DFT results

1. CrGe$_{2}$O$_{6}$ in P4$_{2}$/mnm: r2SCAN+U maximum spin polarization of the current over all directions 0.00 %, largest altermagnetic splitting between spin-up and spin-down bands 0.00 eV, avg. altermagnetic splitting ΔE$_{avg}$ 0.000 eV, altermagnetic (AM) stabilisation energy ΔE = min(E$_{non}$-AM) − min(E$_{AM}$) -8.0 meV per magnetic atom
2. NbMnCa$_{2}$O$_{6}$ in P1: r²SCAN (remark: not an altermagnet) maximum spin polarization of the current over all directions 0.00 %, largest altermagnetic splitting between spin-up and spin-down bands 0.00 eV, avg. altermagnetic splitting ΔE$_{avg}$ 0.000 eV
3. CdNi2O4 in I41/amd: r2SCAN+U (remark: not an altermagnet) maximum spin polarization of the current over all directions 0.00 %, largest altermagnetic splitting between spin-up and spin-down bands 0.00 eV, avg. altermagnetic splitting ΔE$_{avg}$ 0.000 eV
4. Fe4GaMnO24Sc2Y8 in I41: r²SCAN (remark: not an altermagnet) maximum spin polarization of the current over all directions 0.00 %, largest altermagnetic splitting between spin-up and spin-down bands 0.00 eV, avg. altermagnetic splitting ΔE$_{avg}$ 0.000 eV